First-principles data

[PBEsol on HSE06 geometries] HfO2 with an interfacial layer of SiO2 on Si0.5Ge0.5(001) strained to match silicon, model's 2 Hf atoms bonded to five O in the amorphous HfO2 in a stack (remark: atoms' shifts narrowly missed their lab check; one small model of the interface; the alloy is an ordered stand-in; the frozen core made Hf's shifts 21% too large in test molecules): mean initial-state Hf 4f binding energy shift relative to the average in the amorphous HfO2 interior = 0.11 eV, min. initial-state Hf 4f CLS (vs. a-HfO2 interior average) = -0.18 eV, maximum Hf 4f binding-energy shift in the initial-state approximation, referenced to the mean in the amorphous HfO2 interior = 0.39 eV